Simulation summary

compound, space group, system, method, remark, result
tetragonal Ca2Cu3NiAs4, P-4m2, "neutral missing copper atom (v_Cu) (5-fold site), 30-atom cell, from the pure elements", r2SCAN+SOC, doubtful: it includes the strain energy of another functional's geometry, formation energy 0.2 eV
monoclinic TaNbGe4, C2/m, -, PET-OMat-S (machine-learned potential), -, formation energy -0.2 eV per atom